Simulation summary

[r2SCAN meta-GGA] ordered In0.25Ga0.75Sb (I-42m, no. 121), ordered, space group Fmm2: energy relative to the ordered P-4m2 structure = -1.592 meV atom⁻¹
[Stillinger-Weber (force field)] ordered Cd0.5Zn0.5S (Ima2, no. 46): energy relative to the ordered P-4m2 structure = 4.357 meV atom⁻¹
[PBE0] ordered Ca3AsCl1.5Br1.5 (P4mm, no. 99) (remark: doubtful: it includes the strain energy of another functional's geometry): energy relative to the ordered P-4m2 structure = 0.164 meV atom⁻¹
[AM05] ordered ZnS0.5Se0.5 (Ima2, no. 46): energy relative to the ordered P-4m2 structure = 1.431 meV atom⁻¹
[PET-OMat-S (machine-learned potential)] ordered Sn0.25Ge0.75 (C2/m, no. 12): energy relative to the ordered P-4m2 structure = -4.183 meV atom⁻¹
[r2SCAN+D3(BJ)] ordered In0.5Al0.5P (F-43m, no. 216): energy relative to the ordered P-4m2 structure = 15.41 meV atom⁻¹
[DFT (PBEsol)] TiSi3O8 (I-42d), I-4 order: energy relative to the ordered P-4m2 structure = -12.74 meV atom⁻¹
[DFT-LDA] ordered AlP0.5Sb0.5 (Ima2, no. 46) (remark: doubtful: it includes the strain energy of another functional's geometry): energy relative to the ordered P-4m2 structure = 7.359 meV atom⁻¹
[PET-OMAD-S (machine-learned potential)] PbSiGe2 (Ima2, no. 46), ordered, space group Ima2: energy relative to the ordered P-4m2 structure = 12.20 meV atom⁻¹
[DFT-LDA] lithium tetraiodoaluminate (LiAlI4) (P21/m, no. 11) (remark: doubtful: it includes the strain energy of another functional's geometry): energy relative to the ordered P-4m2 structure = -129.1 meV atom⁻¹
[DFT (PBE)] ordered Ga0.5Al0.5Sb (Ima2, no. 46): energy relative to the ordered P-4m2 structure = -0.333 meV atom⁻¹
[DFT (PBEsol)] ordered In0.75Al0.25P (I212121, no. 24): energy relative to the ordered P-4m2 structure = -4.875 meV atom⁻¹
[SevenNet-0 (machine-learned potential)] ordered CdSe0.5S0.5 (Ima2, no. 46): energy relative to the ordered P-4m2 structure = 1.314 meV atom⁻¹
[PET-MAD-S 1.6+D3(BJ) (machine-learned potential)] InScN2 (R3m): energy relative to the ordered P-4m2 structure = -2.965 meV atom⁻¹
[PBEsol0] ordered Hg0.5Cd0.5Te (F-43m, no. 216) (remark: doubtful: it includes the strain energy of another functional's geometry): energy relative to the ordered P-4m2 structure = -0.720 meV atom⁻¹
[DFT-LDA] RbYCdN2 (Pm) (remark: doubtful: it includes the strain energy of another functional's geometry): energy relative to the ordered P-4m2 structure = 71.21 meV atom⁻¹
[HSE06 hybrid DFT] ordered In0.5Ga0.5Sb (F-43m, no. 216) (remark: doubtful: it includes the strain energy of another functional's geometry): energy relative to the ordered P-4m2 structure = 7.124 meV atom⁻¹
[r2SCAN meta-GGA] ordered Al0.5Ga0.5P (R3m, no. 160) (remark: doubtful: it includes the strain energy of another functional's geometry): energy relative to the ordered P-4m2 structure = -0.623 meV atom⁻¹
[DFT-LDA] ordered AlAs0.5Sb0.5 (F-43m, no. 216) (remark: doubtful: it includes the strain energy of another functional's geometry): energy relative to the ordered P-4m2 structure = 6.780 meV atom⁻¹
[DFT-LDA] Ga2PN (Ima2, no. 46), ordered, space group Ima2: energy relative to the ordered P-4m2 structure = 18.32 meV atom⁻¹
[PW91] ordered MgS0.5Se0.5 (R3m, no. 160): energy relative to the ordered P-4m2 structure = 2.313 meV atom⁻¹
[PBE+D3(BJ)] GaBP2 (P-4m2, no. 115), Pmm2 atomic arrangement with 67% mixed pairs (remark: doubtful: it includes the strain energy of another functional's geometry): energy relative to the ordered P-4m2 structure = 9.096 meV atom⁻¹
[GFN1-xTB (tight binding)] ordered Al0.5Ga0.5P0.5As0.5 (I212121, no. 24): energy relative to the ordered P-4m2 structure = -17.75 meV atom⁻¹
[GFN1-xTB (tight binding)] CuPt-ordered Al0.5Ga0.5As (R3m, no. 160): energy relative to the ordered P-4m2 structure = 4.962 meV atom⁻¹